Computed values

C2FrNiO6 (R-3, no. 148) was studied in r2SCAN+U, where its Ni 3d contribution to N(EF) in states per eV per Ni atom equals 0.18, its C 2p contribution to N(EF) in states per eV per C atom equals 0.002 and its O 2p contribution to N(EF) in states per eV per O atom equals 0.29.

Ca2CoIrN2 (Pmmm, no. 47) was studied in r2SCAN, where its Ca 3d contribution to N(EF) in states per eV per Ca atom equals 0.047, its Co 3d contribution to N(EF) in states per eV per Co atom equals 0.61, its Ir 5d contribution to N(EF) in states per eV per Ir atom equals 0.31 and its N 2p contribution to N(EF) in states per eV per N atom equals 0.064.